* Al4 As1 P2 Sb1 in Cm, on the lattice of Ga4P2AsSb: r²SCAN bulk modulus K 79 GPa